Simulation summary

Crystal & Symmetry & Case & Theory & Result \\
\hline
TiMoHfC3 & P3m1 & - & r2SCAN meta-GGA & density 7.249 g/cm³; mean distance to the nearest neighbour 2.056 Å; lattice constant a 3.484 Å; mean distance from the Hf site to its 4 nearest neighbours 2.160 Å \\
WGe5C6 & C222 & at 12 GPa & r2SCAN meta-GGA & longest distance from Ge to its first shell of neighbours 1.969 Å; change in volume -5.659 % \\
rhombohedral CdCN2 (cadmium cyanamide) & R-3m, No. 166 & -1% (0001) biaxial strain & TASK & calculated smallest direct gap 4.150 eV \\
hexagonal As1 C1 Ti1 W1 & P63mc, No. 186 & - & PET-MAD-S 1.6 (machine-learned potential) & bulk modulus 201 GPa \\
orthorhombic LaScGa2 intermetallic & Cmmm, No. 65 & - & r2SCAN meta-GGA & lattice constant a 5.021 Å; lattice constant b 5.024 Å; lattice constant c 7.118 Å; density 5.980 g/cm³; mean distance to the nearest neighbour 2.996 Å; mean distance from Sc to its 8 nearest neighbours 2.904 Å \\
Na2HgSiS4 & I-42m & -4.5% uniaxial strain along [110] & AM05 & volume 23.7 Å³ per atom \\
rhombohedral La2 P1 Sb1 & R-3m, No. 166 & - & HSE06 hybrid DFT & calculated band gap 0.00 eV \\
LiZn2GaS4 & I-42m & at 10 GPa & optB88-vdW & volume 18.0 Å³ per atom \\